Calculated properties

Crystal	Case	Functional	Remark	Result
an extra Mo atom in amorphous SiOCN with 11% H	charge +2, Fermi level at mid-gap, mean over cells' lowest sites	HSE06 on r2SCAN geometries	not checked against measurements; the glass is a bond-switching model; the glass settled further in some cells	E_sol (ref. free Mo atom) -0.47 eV
CH2NH* on Co/Si-terminated CoSi(100)	-	detailed balance with unit sticking on RPBE//rev-vdW-DF2	the same calculation in rev-vdW-DF2 missed its lab check on binding energies	log10 of the thermal desorption rate constant k_des in s⁻¹ at 200 °C 5.7; log10 of the thermal desorption rate constant k_des in s⁻¹ at 300 °C 7.8; log10 of the thermal desorption rate constant k_des in s⁻¹ at 400 °C 9.3